## In2O3 in the amorphous state, mean spectrum of 8 random O atoms, quenched sample no. 1, free of defects, convolved with a 1 eV broadening function, energies calibrated on the observed peak of ZnO
r2SCAN with a full core hole results
remark: such values missed their lab check; a learned potential made the glass
O K-edge absorption onset at a cross section of 0.25 Mb: 531.62 eV
centre of gravity of the oxygen K-edge X-ray absorption spectrum over 528–548 eV: 538.10 eV
O K-edge XANES peak energy (peak 1 of 2): 533.4 eV
hν at the 2nd of 2 O K-edge absorption maxima: 538.0 eV

## Al2SiO5 in the amorphous state, reaction Al-O + HF → Al-F + H-O of one molecule with one Al-O bond, one typical site: 1.8 Å bond, attacked Al with 4 O neighbors, leaving O with 1 Si and 2 Al neighbors, angles to the bond 92° and 138°
PBE0-D3(BJ) on r2SCAN+rVV10 geometries results
remark: the same calculation in r2SCAN+rVV10 missed its lab check on reaction energies; a learned potential made the glass; the search is unsure in glasses with a metal
ΔEr with respect to the isolated gas molecule and the empty glass host (exothermic if < 0): 0.23 eV

## a-Si3N4 with 4.3 NH2/nm² and 4.3 NH/nm², MoOF4 adsorbed on a full inhibitor layer of acetic acid (bound by AcOH + NH2* → C2H3O2* + NH3; 4.3 per nm²), less one molecule per cell,, lateral cell area 1.16 nm², under 10 Pa of gas
transition-state theory on optB88-vdW//r2SCAN+rVV10 results
remark: not checked against measurements; one patch of a glass that a learned potential made; the slab has a lower form; with estimated vibrations
base-10 logarithm of the equilibrium fractional coverage of the intact adsorbate at 400 °C, without reactions: -3.7

## cyclo[BBB]* ring opening to BBB* over Rh(211)
harmonic transition-state theory on optB88-vdW//rev-vdW-DF2 results
remark: the same calculation in rev-vdW-DF2 missed its lab check on barriers; the surface itself rearranges; the saddle has no imaginary mode on a rigid slab; the barrier may be too low, as DFT didn't follow the whole path
300 °C reverse rate constant, log10(k/s⁻¹): 5.2

## an isolated pair of neutral Cu and La atoms, lowest electronic state found, relative to the separate atoms
scalar-relativistic Hartree-Fock results
remark: not checked against measurements
interaction potential at an internuclear distance of 0.3 Å: 9730.1 eV
interaction potential at an internuclear distance of 0.35 Å: 6550.3 eV
interaction potential at an internuclear distance of 0.4 Å: 4574.5 eV
interaction potential at an internuclear distance of 0.45 Å: 3202.2 eV
interaction potential at an internuclear distance of 0.5 Å: 2291.5 eV
interaction potential at an internuclear distance of 0.6 Å: 1267.6 eV

## free-standing (001) slab of antipolar orthorhombic (Pbca) HfO2 with 6 cation layers, indexed with a = 10.0 Å, b = 5.2 Å, c = 5.0 Å, slab cell relaxed in plane, per-area values normalized to the as-cut area, no adsorbates
PBEsol on r2SCAN+rVV10 geometries results
remark: not checked against measurements
specific surface energy (mean of both faces): 1.76 J/m^2
energy with respect to the bulk monoclinic (P21/c) phase: 519.1 meV per cation
bulk energy of the parent phase with respect to monoclinic P21/c bulk: 42.3 meV per cation
absolute vacuum-level difference between the two surfaces: 0.00 eV

## Br adlayer on the mixed Hf/N-terminated HfN(100) surface, slab area 1.03 × 10⁻¹⁴ cm² per cell
harmonic free energies on r2SCAN+rVV10//rev-vdW-DF2 results
remark: not checked against measurements; rough, and ignores reactions
equilibrium θ under Br2 (10 Pa, 200 °C): 8.8 per nm²
equilibrium θ under Br2 (10 Pa, 300 °C): 8.8 per nm²
equilibrium θ under Br2 (10 Pa, 400 °C): 8.8 per nm²

## otherwise H-covered Si(110), reaction Br* + H* → HBr(g) (recombinative desorption) at two bonded surface atoms (Si-Br and Ge-H), 1.25 nm² cell
HSE06-D3(BJ)//r2SCAN+rVV10 results
remark: not checked against measurements
reaction energy to the separated products: 2.77 eV
ΔE_rxn (adsorbed products, before desorption): 2.37 eV
energy needed to release the adsorbed product into the gas phase: 0.40 eV

## single Rh atom on freestanding monolayer h-BN with a divacancy, at its landing site
r2SCAN+rVV10 results
Rh Bader charge: 0.31 e
Rh magnetic moment (Hirshfeld): 0.64 μ_B
spin moment of the whole cell (N↑ − N↓): 1 μ_B
shortest rhodium–nitrogen distance: 1.97 Å
shortest rhodium–boron distance: 2.13 Å

## Si nitride Si-N scission by HF (Si(NH2)2F-NHSiH3 cluster, aqueous phase), microsolvated by 2 extra waters, 1 mol/L etchant, associative route
ωB97M-V/SMD//B3LYP-D4 results
remark: this method missed its lab check; probably overstates the barrier, as another protonated group would leave first; ωB97M-V's Si-N barriers are far below those from measured etch rates
in vacuo electronic energy contribution to the free energy of activation at 25 °C: 56.5 kJ mol⁻¹
continuum solvation contribution to the Gibbs energy of activation at 25 °C: 7.1 kJ mol⁻¹
ΔZPE term of the free-energy barrier ΔG‡ at 25 °C: -8.4 kJ mol⁻¹
thermal enthalpy part of the Gibbs energy barrier at 25 °C: -4.2 kJ mol⁻¹
entropic contribution (−TΔS‡) to the Gibbs free energy of activation at 25 °C: 9.1 kJ mol⁻¹

## rhombohedral yttrium oxide fluoride, substitutional Ru on the Y site (RuY)
r2SCAN results
Bader charge of the Ru atom in charge state +3: 2.29 e
Bader charge of the Ru atom in charge state +2: 2.05 e
Bader charge of the Ru atom in charge state +1: 1.77 e
Bader charge of the Ru atom in charge state 0: 1.50 e
Bader charge of the Ru atom in charge state -1: 1.05 e
Bader charge of the Ru atom in charge state -2: 0.62 e

## polar orthorhombic (Pca21) Hf0.5Zr0.5O2 with Sc on 6.25% of the cation sites and compensating vacancies on 1.56% of the O sites, (111) film at +1% biaxial strain, one quasi-random Hf15Zr15Sc2O63 cell, lowest unconstrained path found for polarization reversal in 32 formula units
HSE06 on r2SCAN+rVV10 geometries results
remark: not checked against measurements
polarization reversal barrier: 44.5 meV per formula unit

## gaseous YCl3(CO), name: carbonyltrichloroyttrium
binary-encounter-Bethe (BEB) theory on Hartree-Fock orbitals with an ωB97M-V threshold results
remark: not checked against measurements; Hartree-Fock's electronic state may differ from DFT's
Maxwellian-averaged ionization rate coefficient at an electron temperature of 2 eV: 2.4e-16 m³/s
Maxwellian-averaged ionization rate coefficient at an electron temperature of 3 eV: 2.5e-15 m³/s
Maxwellian-averaged ionization rate coefficient at an electron temperature of 5 eV: 1.9e-14 m³/s
Maxwellian-averaged ionization rate coefficient at an electron temperature of 10 eV: 1e-13 m³/s

## Ge–I bond scission on electron attachment to gas-phase GeI giving Ge⁻ and neutral I
ωB97M-V//ωB97X-D3(BJ) results
remark: not checked against measurements
0 K thermochemical threshold energy: 1.62 eV

## AlH(CH3) on the γ-TiAl(110) surface terminated by Al
rev-vdW-DF2 results
remark: this method missed its lab check
formation energy referenced to solid aluminum and CH4 gas: -0.30 eV

## low quartz (silicon(IV) oxide), vacancy–F complex (VSi–FO), charge 0, C1 symmetry, local vibrational mode: the 2nd highest of 2, mainly a stretch of Si-F, in a phonon gap
HSE06 at r2SCAN's lattice results
remark: its lab check passed, but had no case like this
vibrational frequency in the harmonic approximation: 978 cm-1